Simulation summary

HSE06 predicts that VMoP2 [P-3m1] has a density of states within about 0.2 eV of the Fermi level of 0.316 states/eV per atom and a mean Fermi velocity of 5.523 10⁵ m/s.

rVV10 predicts that a two-dimensional structure of TaWMo3S10 [Cm] (thickness 1 layer) has a density of states within about 0.2 eV of the Fermi level of 0.277 states/eV per atom.

PBEsol gives the (110) face of VCo2Ga3 [P4/mmm] (7.9-Å-thick slab) a density of states within about 0.2 eV of the Fermi level of 0.815 states/eV per atom.

r2SCAN+SOC gives the (110) surface of YPtGa4 [Cmcm] (12.2 Å film) a density of states within about 0.2 eV of the Fermi level of 0.366 states/eV per atom.

LDA gives MgAgSn [F-43m] a density of states within about 0.2 eV of the Fermi level of 0.346 states/eV per atom and a mean Fermi velocity of 10.21 10⁵ m/s.

WC predicts that LaCoSb2 [P4/nmm] has a density of states within about 0.2 eV of the Fermi level of 0.618 states/eV per atom, a spin polarisation near the Fermi level of 0.98 % and a largest spin moment on one atom of 0.922 μB.

r²SCAN gives the (11-20) face of Be2Hf [P6/mmm] (3.8-Å-thick slab) a density of states within about 0.2 eV of the Fermi level of 1.005 states/eV per atom.

HSE06 gives the (10-10) face of BaPt2In [P6_3/mmc] (4.0-Å-thick slab) (remark: doubtful) a density of states within about 0.2 eV of the Fermi level of 0.629 states/eV per atom.

SCAN+rVV10 gives the (100) face of Sc4CP2 [Pbam] (12.9-Å-thick slab) a density of states within about 0.2 eV of the Fermi level of 0.750 states/eV per atom.

HSE06 predicts that the (110) surface of Zr4NiZn3 [P4/mmm] (9.2 Å film) has a density of states within about 0.2 eV of the Fermi level of 0.720 states/eV per atom.

HSE06 gives the (100) face of TiPd7 [I4/mmm] (3.9-Å-thick slab) a density of states within about 0.2 eV of the Fermi level of 0.360 states/eV per atom.

r²SCAN predicts that the (100) face of CaFeSn3 [I4mm] (9.4-Å-thick slab) has a density of states within about 0.2 eV of the Fermi level of 0.605 states/eV per atom and a spin polarisation near the Fermi level of -26.32 %.

optB86b-vdW predicts that CuAl3 [R-3m] has a density of states within about 0.2 eV of the Fermi level of 0.365 states/eV per atom.

r2SCAN+rVV10 gives the (110) face of Ti4FeRh [P4/mmm] (4.2-Å-thick slab) (remark: doubtful) a density of states within about 0.2 eV of the Fermi level of 1.264 states/eV per atom.

BEEF-vdW gives the (10-10) surface of Hf5In [P-62m] (9.4 Å film) a density of states within about 0.2 eV of the Fermi level of 1.252 states/eV per atom.

r²SCAN predicts that the (11-20) face of MgSc2Se [R-3m] (3.6-Å-thick slab) has a density of states within about 0.2 eV of the Fermi level of 1.385 states/eV per atom.